Simulation summary

Task: estimate the rev-vdW-DF2 result for FeCrBr4 [Cm, no. 8].
Answer: lattice constant a 6.616 Å, lattice constant b 3.658 Å, lattice constant c 12.41 Å, density 4.734 g/cm³, mean distance to the nearest neighbour 2.572 Å and β of the conventional cell 92.73 °